| formula | symmetry | system | functional | remark | reduction in lattice thermal conductivity at 300 K [%] | additional thermal resistivity at 300 K [m K/kW] |
|---|---|---|---|---|---|---|
| c-boron nitride | - | Li_{i} defect, charge state +1, free-carrier scattering neglected, defect concentration 1 × 10²⁰ cm⁻³ | HSE06 (partly with r2SCAN force constants) + T-matrix and Boltzmann transport | the same calculation in r2SCAN missed its lab check on dopants that give free carriers; the defect's scattering is probably a little low | 24 | 0.35 |
| beta-gallia | #12 | F_{O} defect, O_3c site (2 oct. Ga nearest neighbors), charge +1 e, defect conc. 1E20/cm³, w/o free-carrier scattering, directional avg. | HSE06 (partly with r2SCAN force constants) + T-matrix and Boltzmann transport | the same calculation in r2SCAN missed its lab check on dopants that give free carriers; the defect's scattering is probably a little low; probably a little high, from the phonon mesh | 5.4 | 3.5 |
| AlSb | F-43m | Ge on Al's site, charge +1, no free-carrier scattering, 1e20 defects/cm³ | r2SCAN + T-matrix and Boltzmann transport | this method missed its lab check on dopants that give free carriers; the defect's scattering is probably a little low | 33 | 7.7 |
| 3C-SiC | F-43m | Ga on Si's site, charge -1, no free-carrier scattering, 1e20 defects/cm³ | r2SCAN + T-matrix and Boltzmann transport | this method missed its lab check on dopants that give free carriers; the defect's scattering is probably a little low; may not be converged in the phonon mesh | 50 | 1.9 |